[PBEsol] TiVGe2Si2 (F222), (110) surface, 8.4 Å film: electron work function = 4.17 eV
[LDA] V3MoO8 (Immm): magnetic moment = 0.00 μB/atom